Calculated properties

Compound  Case  Method  Remark  Result
polar o-phase (Pca21) HfO2 (001) film with 8 layers of metal ions and vacuum on both sides  uncapped clean surfaces, c-axis polar, sides named for the polarization inherited from the bulk on cutting  PBEsol on r2SCAN+rVV10 geometries  not checked against measurements; the film left that phase as it relaxed, and what it became depends on the search  excess energy per surface area (mean of both faces, relative to the crystal) 1.434 J/m²; energy relative to the bulk monoclinic (P21/c) phase 353.1 meV per cation; vacuum level at the polarization's positive face minus that at its negative face 0.00 eV
polar o-phase (Pca21) Hf0.5Zr0.5O2 (011) film with 8 layers of metal ions and vacuum on both sides  polar axis c, Hf and Zr in alternate planes, with 2 × (F⁻ added on the positive face and O replaced by F on the negative face) per 37 Å² cell, faces named by its polarization as cut  LDA on r2SCAN+rVV10 geometries  not checked against measurements; the film left that phase as it relaxed, and what it became depends on the search  excess energy per surface area (mean of both faces, relative to the crystal and free HF and H2O at 0 K) 0.680 J/m²; energy relative to the bulk monoclinic (P21/c) phase and free HF and H2O at 0 K 242.0 meV per cation; vacuum level at the polarization's positive face minus that at its negative face 0.00 eV
polar o-phase (Pca21) ZrO2 (011) film with 8 layers of metal ions and vacuum on both sides  polar axis [001], (1×2) surface cell of 76 Å² with 1 × (F⁻ adsorbed on the P+ surface, F substituted for O on the P− surface)  r2SCAN on r2SCAN+rVV10 geometries  not checked against measurements; includes the effect of the field from its faces' net charge; it may have no barrier to the lower form; only metastable  excess energy per surface area (mean of both faces, relative to the crystal and free HF and H2O at 0 K) 1.239 J/m²; energy relative to the bulk monoclinic (P21/c) phase and free HF and H2O at 0 K 415.6 meV per cation
free-standing (10-11) film of 2 cation layers cut from hexagonal (P-3m1) La2O3  indexing cell: 3.9 × 3.9 × 6.1 Å, adsorbates: none  PBEsol in Quantum ESPRESSO on r2SCAN+rVV10 geometries  not checked against measurements; the film left that phase as it relaxed, and what it became depends on the search  excess energy per surface area (mean of both faces, relative to the crystal) 0.694 J/m²